Calculated properties

[MACE-MPA-0 (machine-learned potential)] PbMg4SSe4 [R3m]: elastic constant C44 = 38.41 GPa, Hill-averaged Poisson ratio = 0.254, longitudinal sound speed in the polycrystalline material = 4.625 km s⁻¹, isotropic aggregate VS = 2.654 km s⁻¹, Debye temperature (elastic) = 313.2 K
[EAM (force field)] NiPdPt10 [P2/m]: wavenumber of the lowest-lying optical phonon at the Brillouin zone centre (negative if imaginary) = -40.57 cm-1
[r2SCAN+rVV10] Ge4NiPd2 [R-3m]: heat of formation = -0.2 eV/atom
[rev-vdW-DF2] Ba2P3Pd2Pt2 [I-4m2]: cell volume per atom = 20 Å3/atom
[LDA] NaAg3HfTe4 [P-43m], +1.6% uniaxial strain along [001]: electron effective mass = 0.41 m0
[LDA] Co2Ir [P-3m1], +2.4% biaxial strain in the (0001) plane: electronic DOS in a window of about ±0.4 eV centered on the Fermi energy = 1.378 states/eV per atom, highest spin magnetic moment among all atomic sites = 1.526 Bohr magnetons
[HSE06] Ag3Ga2Se6Tl [I-4]: calculated density = 5.961 g cm⁻³, average nearest-neighbor distance ⟨dNN⟩ = 2.507 angstrom, cell length a = 6.079 angstrom, cell parameter along the c axis = 34.41 angstrom, mean distance between the thallium site and the 4 closest atoms = 2.667 angstrom
[MACE-MPA-0 (machine-learned potential)] Co2YZr2 [I4/mmm]: bulk modulus B0 = 105 GPa
[HSE06] W2B [I4/mcm], at 9 GPa: electronic DOS in a window of about ±0.2 eV centered on the Fermi energy = 0.421 states/eV per atom
[PBEsol] BiCdPSr2 [Cmc21], on the lattice of Ca2CdPBi: median optical transition energy = 3.090 eV
[r2SCAN] In2Ga3P4Sb [Cm]: electron effective mass = 0.09 m0
[TPSS] HfNi3PdSb4Zr2 [Pm]: electronic DOS in a window of about ±0.4 eV centered on the Fermi energy = 0.489 states/eV per atom
[PBEsol+D3(BJ)] In2SnI6 [R3]: theoretical min. direct gap = 1.634 eV
[r2SCAN] BBaGaO4 [Pnma]: heat of formation = -2.7 eV/atom
[HSE06] CSe2 [P42/mnm], at 3 GPa: theoretical energy gap = 2.0 eV
[r2SCAN] BaRb2S4Zn2 [P1]: heat of formation = -1.4 eV/atom
[PBEsol] GaMgPd4Zn2 [Cmmm] (remark: doubtful: it relaxed to a cell whose proportions differ from the given one's by over 8%): electronic DOS in a window of about ±0.4 eV centered on the Fermi energy = 0.302 states/eV per atom, ΔE vs. P4/mmm order = -0.328 meV per atom
[SevenNet-0+D3(BJ) (machine-learned potential)] orthorhombic LaO4Ta, +1.5% uniaxial strain along [100]: energy relative to the unstrained structure = 2.736 meV per atom, uniaxial stress (+ tensile, − compressive) = 4.260 GPa
[GLLB-SC] Ba2O6PbTi [Fm-3m], +1% biaxial strain in the (001) plane (remark: doubtful): reciprocal of the direction-averaged inverse hole effective mass = 1.563 m0
[r2SCAN] C14 YOs2 [P63/mmc], +2.4% biaxial strain in the (0001) plane (remark: doubtful): energy relative to the unstrained structure = 14.22 meV per atom
[r2SCAN] TlPbBr3 [Pnma]: calculated density = 6.390 g cm⁻³, average nearest-neighbor distance ⟨dNN⟩ = 3.098 angstrom, cell length a = 8.460 angstrom, cell length b = 4.610 angstrom, cell parameter along the c axis = 17.36 angstrom
[PBEsol] wurtzite CdS [P63mc], +3% shear strain between [0001] and [11-20]: theoretical energy gap = 1.1 eV [expt.: unstrained CdS (wurtzite, P63mc): band gap = 2.42 eV (at Γ)]
[LAK] ordered AlP0.2As0.8 [Imm2] (remark: doubtful: it includes the strain energy of another functional's geometry): heat of formation = -0.6 eV/atom
[MACE-MPA-0 (machine-learned potential)] CaCuPH [P63mc]: wavenumber of the lowest-lying optical phonon at the Brillouin zone centre (negative if imaginary) = 70.93 cm-1
[BEEF-vdW] GeNi [C2/m], +1.5% biaxial strain in the (001) plane, other dimensions held: electronic DOS in a window of about ±0.2 eV centered on the Fermi energy = 0.417 states/eV per atom
[PET-OMat-S (machine-learned potential)] FeMnNiPt [P4mm], at 3 GPa (remark: not the ground state): cell volume per atom = 13 Å3/atom
[MACE-MPA-0 (machine-learned potential)] Cu2LuMg [Cmcm] (remark: without LO-TO splitting): highest optical phonon frequency at Γ = 214 cm-1
[r2SCAN] Hf2RhV3 [R-3m], -0.5% biaxial strain in the (0001) plane: cell volume per atom = 16 Å3/atom
[rVV10] C10H10F2CdN6O2 [P-1]: heat of formation = -0.4 eV/atom
[RPA@r2SCAN] AgRu7 [Fm-3m]: heat of formation = 0.4 eV/atom
[PBEsol] AgAlBaF6 [P312]: wavenumber of the lowest-lying optical phonon at the Brillouin zone centre (negative if imaginary) = -38.39 cm-1, absorption edge at α = 10 μm⁻¹ = 6.183 eV, R at 589 nm = 4.487 %, RI at 589 nm = 1.538, optical extinction coefficient at a wavelength of 589 nm = 0.000, RI at 193 nm = 1.834
[PBEsol] Lu3PBi2 [P-3m1], -2.25% biaxial strain in the (0001) plane: electronic DOS in a window of about ±0.2 eV centered on the Fermi energy = 0.280 states/eV per atom, energy relative to the unstrained structure = 8.452 meV per atom, direction-averaged in-plane stress σip (positive for tension) = -2.306 GPa